DFT results

We ran TASK on r2SCAN geometries on rutile GeO2 (P42/mnm) with Mo on 6.25% of the Ge sites (2.2×10²¹ cm⁻³) (periodic array of neutral dopants, at the undoped r2SCAN lattice, no spin-orbit coupling) (remark: not checked against measurements) and found that its spin magnetic moment per dopant atom is 2 μ_B, its magnetic moment of the molybdenum atom is 1.78 μ_B and its local magnetic moment on the neighbors of Mo is -0.07 μ_B.